Simulation summary

optB88-vdW//rev-vdW-DF2 run on Mo(PF2)(PF3)2* → Mo(PF2)(PF3)* + PF3* on Mo(110) (remark: this method puts whole depositions too far uphill) finished: reaction energy (each species adsorbed separately) = -0.68 eV
rev-vdW-DF2//r2SCAN+rVV10 run on otherwise H-covered AlN(0001), reaction NH2* + H* → NH3(g) (recombinative desorption) at two neighbouring top atoms (Al-NH2 and Al-H), H on three top atoms in four, 1.00 nm² cell (remark: not checked against measurements; the path was followed in a higher electronic state; the surface rearranged as it relaxed) finished: reaction energy (to the adsorbed products, before desorption) = 1.84 eV, desorption energy of the gaseous product = 2.07 eV
r2SCAN+rVV10//rev-vdW-DF2 run on CH3C(C)C(CH3)CHO + O → CH3C(C)C(CH3)CO + OH reaction with all species adsorbed on Ru(10-15) (remark: not checked against measurements) finished: reaction energy (each species adsorbed separately) = -0.08 eV
optB88-vdW//rev-vdW-DF2 run on the reaction SiHN(C(CH3)(NCH(CH3)2))(CH(CH3)2)* → SiN(C(CH3)(NCH(CH3)2))(CH(CH3)2)* + H* on Co/Si-terminated CoSi2(110) (remark: not checked against measurements) finished: reaction energy (each species adsorbed separately) = -0.41 eV
HSE06-D3(BJ)//r2SCAN+rVV10 run on monoclinic HfO2(001) (aminated, bridging NH2: 3.8 nm⁻², bridging OH: 3.8 nm⁻²), reaction O-H* + SiMe3(NMe2) → O-SiMe3* + HNMe2 (SiMe3(NMe2) = (dimethylamino)trimethylsilane), 1.06 nm² periodic slab model (remark: not checked against measurements; the slab has a lower form) finished: reaction energy (from the separated reactants to the adsorbed products) = -0.33 eV, reaction energy (from the separated reactants to the separated products) = 0.07 eV, desorption energy of the gaseous product = 0.41 eV
rev-vdW-DF2 run on bond scission of adsorbed SiHF3 that gives SiF3* and H* on iridium (211) (remark: not checked against measurements) finished: reaction energy (each species adsorbed separately) = -1.83 eV
rev-vdW-DF2//r2SCAN+rVV10 run on amorphous InGaZnO4 surface with an OH density of 6.9 nm⁻², reaction O-H* + Ru(tmm)(CO)3 → O-Ru(CO)3(tmm·H)* (Ru(tmm)(CO)3 = tricarbonyl(trimethylenemethane)ruthenium) at a full inhibitor layer of (dimethylamino)trimethylsilane (bound by SiMe3(NMe2) + H* → SiC3H9* + C2H7N; 3.4 per nm²), less one molecule per cell,, 1.16 nm² periodic slab model (remark: not checked against measurements; one patch of a glass that a learned potential made; the slab has a lower form) finished: reaction energy (from the separated reactants to the adsorbed products) = 1.48 eV
RPBE//rev-vdW-DF2 run on the reaction BBr3* → BBr2* + Br* on W(110) (remark: not checked against measurements) finished: reaction energy (each species adsorbed separately) = -2.43 eV
r2SCAN+rVV10 run on hydroxylated (111) surface of bixbyite-type Y2O3, bearing 3.1 bridging OH groups per square nanometre, reaction OH* + MeSO3H → O3SMe* + H2O (surface group's replacement), 1.94 nm² simulation cell (remark: not checked against measurements; the product isn't quite the equation's) finished: reaction energy (from the separated reactants to the separated products) = -1.56 eV, reaction energy (from the separated reactants to the adsorbed products, before desorption) = -2.66 eV, desorption energy of the gaseous product = 1.09 eV
optB88-vdW//r2SCAN+rVV10 run on native oxide of tungsten, modeled as amorphous WO3 with 4.1 OH per nm², reaction MoCp2H2 → MoH(C5H5)2* + H* (MoCp2H2 = bis(cyclopentadienyl)dihydridomolybdenum), 1.46 nm² periodic slab model (remark: not checked against measurements; one patch of a glass that a learned potential made) finished: reaction energy (from the separated reactants to the adsorbed products) = -0.78 eV
HSE06-D3(BJ)//r2SCAN+rVV10 with a ωB97M-V cluster correction run on (2×1)-reconstructed Si(100) carrying one Cl on every dimer atom, etch step (*Si)2(*SiCl)Si• + F2(g) → (*Si)2(*SiCl)SiF + F(g) (the dangling bond taking F from F2), in-plane supercell area: 1.18 nm2 (remark: not checked against measurements; other bonds change too) finished: reaction energy (from the separated reactants to the separated products) = -4.27 eV
RPBE//rev-vdW-DF2 run on SiH2(a) → SiH(a) + H(a) step on the C49-TiSi2(021) slab terminated by Si (bulk cell with a < c < b) (remark: not checked against measurements) finished: reaction energy (each species adsorbed separately) = -0.53 eV